formula & symmetry & functional & volume [Å³/atom] \\
\hline
SrCaTi2O6 & Imm2 & LDA & 11 \\
TaRhCo2 & P4/mmm & PBEsol & 13 \\
LaCuHf$_{2}$O$_{6}$ & P4/mmm & r2SCAN+D3(BJ) & 13 \\
CaMn$_{3}$V$_{4}$O$_{12}$ & Cm & PBE+U & 11 \\